Calculated properties

bond cleavage in (CH3)2NNH2* to yield CH3N(CH2)NH2* and H* on Ru(0001) with an acetylacetonate adlayer of 2.5 ligands nm⁻², 1.59 nm² cell, acac: acetylacetonate by optB88-vdW//rev-vdW-DF2 (remark: the same calculation in rev-vdW-DF2 missed its lab check on clean surfaces' barriers; the clean surface's cell may differ in width) -> transition-state energy relative to that on the clean surface, both referenced to the gas phase 0.39 eV
hydroxylated rutile SnO2(110), with 4.7 terminal OH and 4.7 bridging OH per nm², ordered monolayer of the silanetriol C6H8O3Si (O-H* + R-Si(OH)3 → O-Si(OH)2R* + H2O, R = phenyl), 4.66 molecules per nm², 2 per cell by optB88-vdW on rev-vdW-DF2 geometries (remark: not checked against measurements; sensitive to the slab's thickness; the silanes aren't cross-linked; includes a rearrangement of the surface) -> average reaction energy per adsorbate (uncoated surface and gas as reference, negative = favourable) -0.68 eV
splitting of surface-bound N2H4 into 2 surface-bound NH2 fragments on the (110) face of molybdenum already carrying 7.1 CO per square nanometer, 1.12 nm² surface supercell by harmonic transition-state theory on rev-vdW-DF2 (remark: this method missed its lab check on clean surfaces' barriers; any barrier to entering the layer is left out) -> common logarithm of the reaction probability per surface collision from the gas phase at 300 °C, layer blocking not included 0.0
Co-for-Hf substitution in a freestanding 1T-phase HfSe2 monolayer by r2SCAN+rVV10 (remark: depends on the cell's size; a carrier spreads over the cell; such values missed their lab check) -> acceptor ionization energy (−/0) 0.19 eV, (−/0) thermodynamic transition level below the conduction band edge 0.76 eV, absolute (0/-1) transition level (vacuum level = 0) -5.71 eV
Al1 N1, defect pair of beryllium substituting for aluminum and titanium substituting for aluminum, charge -1, spin 1/2, about Cs symmetry, nucleus: Al with 4 N at 1.85 to 1.90 Å, 3.22 Å from the atom with the most spin, mean of 2 alike by HSE06 (remark: the isotropic part lacks core polarization) -> aluminum-27 A-tensor principal value closest to zero 7.32 MHz, intermediate-magnitude principal value of the ²⁷Al hyperfine tensor 8.13 MHz, ²⁷Al principal hyperfine constant Aii (largest in magnitude) 10.3 MHz
gaseous B(SH)2, name: bis(sulfanyl)boron by binary-encounter-Bethe (BEB) theory on Hartree-Fock orbitals with an ωB97M-V threshold (remark: this method missed its lab check) -> maximum total electron ionization cross section σ_max 9.80 Å²
β-Ga2O3 (C2/m), Ca on Ga's site next to a vacancy of O, charge 0, spin 1/2, on the O site with 3 Ga at a mean 1.91 Å and the Ga site with 6 O at a mean 2.00 Å, about C1 symmetry, nucleus: Ga with 3 O at 1.83 to 1.86 Å, with the most spin by DD-PBE0 on HSE06 geometries (remark: this charge is never the stable one) -> e²qQ/h for ⁶⁹Ga 22.6 MHz, Voronoi atomic spin population ρ 0.478 electrons
the reaction SiH4* → SiH3* + H* on Si-terminated tetragonal WSi2(112) precovered with 4.0 N(CH3)2 per nm², 1.24 nm² cell by optB88-vdW//rev-vdW-DF2 (remark: the same calculation in rev-vdW-DF2 missed its lab check on clean surfaces' barriers) -> ETS − EIS, with the adsorbed reactant as initial state 0.83 eV, activation energy of the reverse reaction from the separately adsorbed products 1.47 eV, apparent activation energy relative to the gas-phase reactant 0.51 eV
regular As-As bond with added 2 F near the interface of Al2O3 on As-terminated In0.5Ga0.5As(001), in In0.5Ga0.5As, 1.2 Å from the lower As-terminated In0.5Ga0.5As(001)/Al2O3 interface (no. 2) by TASK (remark: one site in one model; shallow levels aren't counted; the passivant doesn't stay bonded at the defect; includes a wider rearrangement of the stack) -> energetically favoured charge state with EF at the top of the In0.5Ga0.5As valence band -1 e, q (EF at In0.5Ga0.5As CBM) -2 e
atomic F adsorbed on Al/Cu-terminated θ-CuAl2(101) by detailed balance with unit sticking on rev-vdW-DF2 (remark: this method missed its lab check on binding energies) -> log10 of the desorption rate constant in s⁻¹ at 200 °C -43.4, log10 of the desorption rate constant in s⁻¹ at 300 °C -33.3, log10 of the desorption rate constant in s⁻¹ at 400 °C -26.3
OH adsorbed on monolayer MoSe2 (freestanding), intact molecule, surface coverage 0.66 nm^-2 by r2SCAN+rVV10 (remark: at best metastable, as a reacted form is lower in r2SCAN+rVV10) -> shortest O_ads–Se_surf bond distance 2.08 angstrom, largest Δr(O–H) upon adsorption -0.004 angstrom
sapphire (Al2O3), defect pair of calcium substituting for aluminum and chlorine substituting for oxygen, charge +2, spin 1, about C1 symmetry, nucleus: O with 3 Al at 1.85 to 1.93 Å, 1 Ca at 2.09 Å and 1 O at 2.11 Å, 2.11 Å from the atom with the most spin by r2SCAN on HSE06 geometries (remark: in a test radical the isotropic part was over 25% off the all-electron value) -> ¹⁷O Fermi contact term -43.8 MHz, ¹⁷O anisotropic HFCC A_aniso (A∥ = A_iso + 2A_aniso) -29.5 MHz
one additional C atom incorporated in an amorphous TaC matrix, single cell, most stable site, neighbours Ta 2.12, 2.16, 2.27, 2.29, 2.34 Å, no ZPE by RPBE on rescaled r2SCAN geometries (remark: not checked against measurements; a learned potential made the glass) -> Es at the most stable site per atom (diamond reference) -0.01 eV
B1 N1 (F-43m, #216), potassium interstitial by DD-RSH-CAM (remark: a lower state may be missing; the carriers may be the host's own; a further charge may be stable; this method missed its lab check) -> only stable charge state q 1 e
Ge(100)-(2×1)-H with singly H-terminated dimer atoms, reaction Ge-H* + InMe3 → Ge-Me* + InHMe2 (ligand's swap with surface hydrogen), surface cell area 1.28 nm² by r2SCAN+rVV10 -> ZPE contribution to the surface reaction barrier Ea, referenced to the adsorbed reactant -0.01 eV, zero-point vibrational contribution to the energy of the activated complex, relative to the separated reactants 0.03 eV, zero-point energy correction to the adsorption energy before reaction 0.03 eV, change in zero-point energy from the separated reactants to the separated products -0.01 eV
layered hexagonal (held flat) GaN with Be on 16.7% of the cation sites and Zr on 16.7% of the cation sites, stress-free, one quasi-random Ga32Be8Zr8N48 cell by HSE06 on r2SCAN+rVV10 geometries (remark: this method missed its lab check) -> calculated bandgap energy (counting any defect levels) 2.24 eV